Relaxed structures from a DFT study of TaCl adsorbed on Al-terminated Al3Ta(110) precovered with 17.2 Al per nm²

They can include metastable forms and reference structures, such as a clean host or a free molecule. Learned potentials proposed many of the starting structures, and made any amorphous part.

A slab (Al90ClTa19), relaxed in rev-vdW-DF2 with the first 48 atoms held:
110
Lattice="10.8783 0 0 -2.7196 12.8247 0 0 0 27.5" pbc="T T F"
Al 1.36 2.138 6
Al 4.079 2.138 6
Al 6.799 2.138 6
Al 9.518 2.138 6
Al -1.36 6.412 6
Al 1.36 6.412 6
Al 4.079 6.412 6
Al 6.799 6.412 6
Al -1.36 10.687 6
Al 1.36 10.687 6
Al 4.079 10.687 6
Al 6.799 10.687 6
Al 0 0 7.36
Ta 2.72 0 7.36
Al 5.439 0 7.36
Ta 8.159 0 7.36
Ta 0 4.275 7.36
Al 2.72 4.275 7.36
Ta 5.439 4.275 7.36
Al 8.159 4.275 7.36
Al 0 8.55 7.36
Ta 2.72 8.55 7.36
Al 5.439 8.55 7.36
Ta 8.159 8.55 7.36
Al 1.36 2.138 8.72
Al 4.079 2.138 8.72
Al 6.799 2.138 8.72
Al 9.518 2.138 8.72
Al -1.36 6.412 8.72
Al 1.36 6.412 8.72
Al 4.079 6.412 8.72
Al 6.799 6.412 8.72
Al -1.36 10.687 8.72
Al 1.36 10.687 8.72
Al 4.079 10.687 8.72
Al 6.799 10.687 8.72
Ta 0 0 10.079
Al 2.72 0 10.079
Ta 5.439 0 10.079
Al 8.159 0 10.079
Al 0 4.275 10.079
Ta 2.72 4.275 10.079
Al 5.439 4.275 10.079
Ta 8.159 4.275 10.079
Ta 0 8.55 10.079
Al 2.72 8.55 10.079
Ta 5.439 8.55 10.079
Al 8.159 8.55 10.079
Al 1.363 2.138 11.428
Al 4.087 2.134 11.445
Al 6.808 2.134 11.43
Al 9.515 2.141 11.438
Al 1.364 6.412 11.428
Al 4.087 6.416 11.445
Al 6.806 6.414 11.43
Al 9.515 6.407 11.438
Al -1.362 10.691 11.438
Al 1.359 10.689 11.438
Al 4.076 10.684 11.441
Al 6.792 10.684 11.437
Ta 2.717 0.005 12.75
Ta 5.477 4.276 12.747
Ta 8.151 8.564 12.744
Ta 5.432 12.811 12.744
Ta -0.006 4.275 12.803
Ta 2.717 8.543 12.75
Al 2.747 4.272 12.873
Al 5.434 8.55 12.926
Al -0.008 8.585 12.906
Al 2.717 12.819 12.923
Al 8.149 12.793 12.902
Al 8.17 4.276 12.978
Al 1.326 2.068 14.129
Al 6.796 2.08 14.128
Al 1.324 6.484 14.128
Al 6.795 6.461 14.133
Al 4.067 2.143 14.185
Al 9.499 2.071 14.159
Al 4.059 6.402 14.187
Al -1.371 6.486 14.16
Al -1.367 10.697 14.186
Al 1.355 10.694 14.179
Al 4.062 10.681 14.183
Al 6.778 10.673 14.178
Al 5.584 4.264 15.436
Al 2.677 0.03 15.599
Al -0.533 4.281 15.621
Al 2.17 4.275 15.554
Al 2.661 8.542 15.604
Al 8.095 8.577 15.582
Al 5.384 12.769 15.591
Al -0.04 8.628 15.807
Al 8.113 12.743 15.807
Al 2.641 12.797 15.842
Al 5.337 8.55 15.872
Al 6.711 2.04 16.987
Al 9.477 1.95 16.991
Al 1.238 2.077 16.959
Al 3.88 2.477 16.959
Al 3.875 6.047 16.979
Al 1.237 6.474 16.957
Al 6.707 6.479 16.982
Al 9.475 6.59 16.985
Al -1.405 10.694 17.018
Al 1.314 10.721 17.008
Al 4.027 10.668 17.001
Al 6.748 10.651 16.997
Al 8.155 4.265 17.37
Ta 5.574 4.256 18.121
Cl 5.34 4.26 20.403

A slab (Al90ClTa19), relaxed in rev-vdW-DF2 with the first 48 atoms held:
110
Lattice="10.8783 0 0 -2.7196 12.8247 0 0 0 27.5" pbc="T T F"
Al 1.36 2.138 6
Al 4.079 2.138 6
Al 6.799 2.138 6
Al 9.518 2.138 6
Al -1.36 6.412 6
Al 1.36 6.412 6
Al 4.079 6.412 6
Al 6.799 6.412 6
Al -1.36 10.687 6
Al 1.36 10.687 6
Al 4.079 10.687 6
Al 6.799 10.687 6
Al 0 0 7.36
Ta 2.72 0 7.36
Al 5.439 0 7.36
Ta 8.159 0 7.36
Ta 0 4.275 7.36
Al 2.72 4.275 7.36
Ta 5.439 4.275 7.36
Al 8.159 4.275 7.36
Al 0 8.55 7.36
Ta 2.72 8.55 7.36
Al 5.439 8.55 7.36
Ta 8.159 8.55 7.36
Al 1.36 2.138 8.72
Al 4.079 2.138 8.72
Al 6.799 2.138 8.72
Al 9.518 2.138 8.72
Al -1.36 6.412 8.72
Al 1.36 6.412 8.72
Al 4.079 6.412 8.72
Al 6.799 6.412 8.72
Al -1.36 10.687 8.72
Al 1.36 10.687 8.72
Al 4.079 10.687 8.72
Al 6.799 10.687 8.72
Ta 0 0 10.079
Al 2.72 0 10.079
Ta 5.439 0 10.079
Al 8.159 0 10.079
Al 0 4.275 10.079
Ta 2.72 4.275 10.079
Al 5.439 4.275 10.079
Ta 8.159 4.275 10.079
Ta 0 8.55 10.079
Al 2.72 8.55 10.079
Ta 5.439 8.55 10.079
Al 8.159 8.55 10.079
Al 1.363 2.143 11.438
Al 4.072 2.136 11.43
Al 6.792 2.133 11.445
Al 9.514 2.138 11.428
Al 1.363 6.409 11.438
Al 4.071 6.415 11.43
Al 6.791 6.416 11.445
Al 9.515 6.412 11.428
Al -1.358 10.684 11.438
Al 1.367 10.69 11.437
Al 4.083 10.69 11.441
Al 6.799 10.685 11.438
Ta 8.161 0.007 12.75
Ta 5.401 4.274 12.747
Ta 2.727 8.563 12.745
Ta 0.008 12.811 12.744
Ta 0.006 4.275 12.803
Ta 8.161 8.545 12.75
Al 5.445 -0.001 12.925
Al 8.131 4.278 12.872
Al 0.009 8.582 12.902
Al 5.442 8.556 12.924
Al -2.712 12.79 12.905
Al 2.708 4.274 12.978
Al 4.084 2.088 14.132
Al 9.554 2.066 14.128
Al -1.326 6.482 14.129
Al 4.082 6.47 14.128
Al 1.371 2.063 14.159
Al 6.819 2.148 14.187
Al 6.812 6.407 14.185
Al 1.379 6.48 14.159
Al -1.353 10.678 14.187
Al 1.38 10.702 14.179
Al 4.097 10.694 14.183
Al 6.803 10.682 14.179
Al 5.291 4.286 15.435
Al 8.214 0.01 15.604
Al 0.536 4.27 15.619
Al 8.71 4.276 15.552
Al 8.2 8.522 15.599
Al 2.773 8.605 15.591
Al 0.06 12.798 15.581
Al 0.044 8.632 15.81
Al 5.517 8.579 15.846
Al -2.683 12.749 15.808
Al 5.538 -0.001 15.868
Al 1.402 1.961 16.985
Al 4.169 2.07 16.982
Al 9.64 2.079 16.958
Al 7.002 2.506 16.977
Al 6.997 6.07 16.958
Al -1.238 6.473 16.959
Al 4.167 6.51 16.987
Al 1.401 6.6 16.991
Al -1.317 10.683 17.017
Al 1.408 10.725 16.998
Al 4.13 10.709 17.001
Al 6.843 10.656 17.008
Al 2.72 4.285 17.371
Ta 5.301 4.293 18.121
Cl 5.526 4.289 20.405

A slab (Al90ClTa19), relaxed in rev-vdW-DF2 with the first 48 atoms held:
110
Lattice="10.8783 0 0 -2.7196 12.8247 0 0 0 27.5" pbc="T T F"
Al 1.36 2.138 6
Al 4.079 2.138 6
Al 6.799 2.138 6
Al 9.518 2.138 6
Al -1.36 6.412 6
Al 1.36 6.412 6
Al 4.079 6.412 6
Al 6.799 6.412 6
Al -1.36 10.687 6
Al 1.36 10.687 6
Al 4.079 10.687 6
Al 6.799 10.687 6
Al 0 0 7.36
Ta 2.72 0 7.36
Al 5.439 0 7.36
Ta 8.159 0 7.36
Ta 0 4.275 7.36
Al 2.72 4.275 7.36
Ta 5.439 4.275 7.36
Al 8.159 4.275 7.36
Al 0 8.55 7.36
Ta 2.72 8.55 7.36
Al 5.439 8.55 7.36
Ta 8.159 8.55 7.36
Al 1.36 2.138 8.72
Al 4.079 2.138 8.72
Al 6.799 2.138 8.72
Al 9.518 2.138 8.72
Al -1.36 6.412 8.72
Al 1.36 6.412 8.72
Al 4.079 6.412 8.72
Al 6.799 6.412 8.72
Al -1.36 10.687 8.72
Al 1.36 10.687 8.72
Al 4.079 10.687 8.72
Al 6.799 10.687 8.72
Ta 0 0 10.079
Al 2.72 0 10.079
Ta 5.439 0 10.079
Al 8.159 0 10.079
Al 0 4.275 10.079
Ta 2.72 4.275 10.079
Al 5.439 4.275 10.079
Ta 8.159 4.275 10.079
Ta 0 8.55 10.079
Al 2.72 8.55 10.079
Ta 5.439 8.55 10.079
Al 8.159 8.55 10.079
Al 1.363 2.148 11.415
Al 6.798 2.135 11.44
Al -1.36 6.413 11.43
Al 1.362 6.416 11.439
Al 4.082 6.414 11.436
Al 6.8 6.405 11.43
Al -1.356 10.676 11.417
Al 4.077 10.691 11.439
Al 4.076 2.133 11.456
Al 9.509 2.151 11.457
Al 1.359 10.694 11.456
Al 6.788 10.673 11.457
Ta -0.002 4.287 12.737
Ta 8.153 8.538 12.733
Al 0.005 0.004 12.767
Ta 2.697 0.001 12.778
Ta 8.165 -0.001 12.764
Ta 5.447 4.261 12.758
Ta 2.73 8.56 12.757
Al 5.439 0.001 12.923
Al 2.723 4.303 12.931
Al 0.003 8.526 12.93
Al 8.154 4.308 12.96
Al 5.434 8.514 12.968
Al 1.334 2.189 14.085
Al -1.394 10.636 14.085
Al 4.036 2.141 14.219
Al 6.779 2.164 14.163
Al 9.486 2.208 14.227
Al -1.334 6.407 14.156
Al 1.396 6.425 14.18
Al 4.104 6.409 14.165
Al 6.807 6.409 14.155
Al 6.766 10.603 14.223
Al 1.32 10.689 14.216
Al 4.068 10.67 14.16
Al 7.947 12.803 15.327
Al 7.855 0.005 15.497
Al 0.072 4.339 15.539
Al 8.234 8.426 15.534
Al 5.646 4.306 15.587
Al 2.932 8.568 15.583
Al 2.506 0.005 15.658
Al 5.168 0.019 15.82
Al 0.156 8.461 15.847
Al 2.894 4.379 15.862
Al 8.356 3.974 16.305
Al 5.66 8.87 16.318
Al 1.359 2.38 16.868
Al -1.389 10.423 16.863
Al 6.717 2.004 17.021
Al -1.247 6.343 16.99
Al 1.502 6.438 17.019
Al 6.947 6.407 16.964
Al 4.26 6.494 16.971
Al 3.973 10.841 17.01
Al 4.054 2.214 17.058
Al 1.314 10.654 17.052
Al 9.485 1.536 17.229
Al 6.726 11.325 17.273
Ta -1.9 12.81 17.876
Cl 1.584 0.012 20.049
